First-principles data

Task: estimate the ωB97M-V//ωB97X-D3(BJ) result for CF3⁻ formation from SiH2(CF3) by gas-phase DEA with loss of neutral SiH2 (remark: not checked against measurements).
Answer: thermodynamic threshold energy at 0 K 0.72 eV

Q: What does CCSD(T)//ωB97X-D3(BJ) give for the H⁺ + CHFCHCH2 + 2e⁻ channel in electron ionization of gaseous CH2FCH=CH2 (parent molecule: 3-fluoropropene)?
A: The thermodynamic threshold energy at 0 K is 17.19 eV.

Q: What does PBE0-D3(BJ)//ωB97X-D3(BJ) give for the electron-impact fragmentation of ZrOI2 gas into the cation ZrOI⁺ and the atomic anion I⁻ (remark: not checked against measurements)?
A: The thermodynamic threshold energy at 0 K is 7.72 eV.

Task: estimate the B2GP-PLYP-D3(BJ)//ωB97X-D3(BJ) result for the gas-phase ion-pair formation e⁻ + SBr → S⁺ + Br⁻ + e⁻ (remark: not checked against measurements).
Answer: thermodynamic threshold energy at 0 K 9.43 eV

Q: What does B2GP-PLYP-D3(BJ)//ωB97X-D3(BJ) give for NH2⁻ formation from SiH(NH2)3 by gas-phase DEA with loss of neutral SiH(NH2)2 (remark: not checked against measurements)?
A: The thermodynamic threshold energy at 0 K is 4.03 eV.

Task: estimate the PBE0-D3(BJ)//ωB97X-D3(BJ) result for the gas-phase ion-pair formation e⁻ + Nb(NtBu)H → Nb(NtBu)⁺ + H⁻ + e⁻ (remark: not checked against measurements).
Answer: thermodynamic threshold energy at 0 K 8.58 eV

Task: estimate the r2SCAN-D4//ωB97X-D3(BJ) result for the gas-phase dissociative electron attachment e⁻ + GaMe(NH2)2 → GaMe(NH2) + NH2⁻ (remark: not checked against measurements).
Answer: thermodynamic threshold energy at 0 K 3.12 eV

Task: estimate the PBE0-D3(BJ)//ωB97X-D3(BJ) result for OCH2CF3⁻ formation from AlCl2(OCH2CF3) by gas-phase DEA with loss of neutral AlCl2 (remark: not checked against measurements).
Answer: thermodynamic threshold energy at 0 K 2.40 eV

Q: What does r2SCAN-D4//ωB97X-D3(BJ) give for the Sr(O2CH)⁺ + O2CH + 2e⁻ channel in electron ionization of gas-phase Sr(O2CH)2 (remark: not checked against measurements)?
A: The thermodynamic threshold energy at 0 K is 10.41 eV.

Task: estimate the PBE0-D3(BJ)//ωB97X-D3(BJ) result for the gas-phase dissociative ionization e⁻ + MoO(OMe)2 → MoO(OMe)⁺ + OCH3 + 2 e⁻ (remark: not checked against measurements; a ground state's spin is unsure).
Answer: thermodynamic threshold energy at 0 K 11.28 eV

Task: estimate the PBE0-D3(BJ)//ωB97X-D3(BJ) result for the gas-phase ion-pair formation e⁻ + SnMe3(NMe2) → SnMe2(NMe2)⁺ + CH3⁻ + e⁻ (remark: not checked against measurements).
Answer: thermodynamic threshold energy at 0 K 8.77 eV

Task: estimate the ωB97M-V//ωB97X-D3(BJ) result for the gas-phase dissociative electron attachment e⁻ + Ru(allyl)I(CO)3 → Ru(allyl)I(CO)2⁻ + CO (remark: not checked against measurements).
Answer: thermodynamic threshold energy at 0 K -0.72 eV

Task: estimate the r2SCAN-D4//ωB97X-D3(BJ) result for the gas-phase dissociative ionization e⁻ + InCl2Br → InClBr + Cl⁺ + 2 e⁻ (remark: not checked against measurements).
Answer: thermodynamic threshold energy at 0 K 16.61 eV

Q: What does r2SCAN-D4//ωB97X-D3(BJ) give for the gas-phase ion-pair formation e⁻ + IrO2I → IrO2⁻ + I⁺ + e⁻ (remark: not checked against measurements; includes a large, rough spin-orbit shift)?
A: The thermodynamic threshold energy at 0 K is 9.73 eV.

Q: What does B2GP-PLYP-D3(BJ)//ωB97X-D3(BJ) give for the gas-phase dissociative ionization e⁻ + Ge(OH)(hfac) → Ge(OH)⁺ + hfac + 2 e⁻ (hfac: hexafluoroacetylacetonato) (remark: not checked against measurements)?
A: The thermodynamic threshold energy at 0 K is 11.24 eV.

Q: What does B2GP-PLYP-D3(BJ)//ωB97X-D3(BJ) give for the gas-phase dissociative ionization e⁻ + CuCp(CO) → CuCp⁺ + CO + 2 e⁻ (remark: not checked against measurements)?
A: The thermodynamic threshold energy at 0 K is 9.79 eV.

Task: estimate the r2SCAN-D4//ωB97X-D3(BJ) result for the gas-phase ion-pair formation e⁻ + HtBu-amd → CH3C(NH)NC(CH3)3⁻ + tBu⁺ + e⁻ (parent molecule: N,N'-di-tert-butylacetamidine) (remark: not checked against measurements).
Answer: thermodynamic threshold energy at 0 K 7.68 eV

Task: estimate the ωB97M-V//ωB97X-D3(BJ) result for the gas-phase dissociative ionization e⁻ + SiCl3(dmae) → SiCl2(dmae)⁺ + Cl + 2 e⁻ (dmae: 2-dimethylaminoethoxo) (remark: not checked against measurements).
Answer: thermodynamic threshold energy at 0 K 9.31 eV

Q: What does CCSD(T)//ωB97X-D3(BJ) give for the gas-phase dissociative electron attachment e⁻ + RuCpMe → RuCp⁻ + CH3 (remark: not checked against measurements; some of this molecule's thresholds have a large triples correction; a ground state's spin is unsure)?
A: The thermodynamic threshold energy at 0 K is 2.52 eV.

Q: What does r2SCAN-D4//ωB97X-D3(BJ) give for the gas-phase dissociative electron attachment e⁻ + Ir(CO)(NH3) → Ir(CO)⁻ + NH3 (remark: not checked against measurements; includes a large, rough spin-orbit shift)?
A: The thermodynamic threshold energy at 0 K is 0.53 eV.

Task: estimate the PBE0-D3(BJ)//ωB97X-D3(BJ) result for the gas-phase ion-pair formation e⁻ + GeHEt2 → GeEt2⁺ + H⁻ + e⁻ (remark: not checked against measurements).
Answer: thermodynamic threshold energy at 0 K 9.18 eV

Task: estimate the ωB97M-V//ωB97X-D3(BJ) result for the gas-phase dissociative electron attachment e⁻ + HfMeCl3 → HfCl3 + CH3⁻ (remark: not checked against measurements).
Answer: thermodynamic threshold energy at 0 K 3.36 eV

Task: estimate the CCSD(T)//ωB97X-D3(BJ) result for the gas-phase dissociative ionization e⁻ + AlH(OH)2 → Al(OH)2⁺ + H + 2 e⁻ (remark: not checked against measurements; a structure keeps a stray imaginary mode).
Answer: thermodynamic threshold energy at 0 K 10.92 eV

Task: estimate the ωB97M-V//ωB97X-D3(BJ) result for the gas-phase dissociative electron attachment e⁻ + CF3C≡CH → CF3⁻ + C2H (parent molecule: 3,3,3-trifluoropropyne) (remark: not checked against measurements).
Answer: thermodynamic threshold energy at 0 K 3.69 eV